Compound  Space group  Functional  Bulk elastic modulus [GPa]
cubic perovskite PbKBr₃  #221  GGA-PBEsol  22